Compound & Case & Method & Remark & Activation energy E_a measured from the adsorbed state [eV] & Transition-state energy relative to the separated reactants [eV] & Transition-state energy relative to the adsorbed products [eV] & Overall barrier E_b (biggest climb from any state to a downstream state, up to and including desorption) [eV] \\
\hline
α-cristobalite SiO2(101) with 4.9 single silanols per nm² & reaction Zr-O-H* + Sn(NMe2)4 → Zr-O-Sn(NMe2)3* + HNMe2 (next cycle's ligand exchange; following O-H* + ZrCl4 → O-ZrCl3* + HCl and then O-ZrCl3* + H2O → O-ZrCl2(OH)* + HCl and then O-ZrCl2(OH)* + H2O → O-ZrCl(OH)2* + HCl and then O-ZrCl(OH)2* + H2O → O-Zr(OH)3* + HCl; the grafted Zr is bonded to one O and one OH of the surface), 1.63 nm² cell & rev-vdW-DF2//r²SCAN+rVV10 & r2SCAN+rVV10 missed its lab check on barriers; a barrierless path may exist & 0.02 & -1.49 & 0.61 & 1.06 \\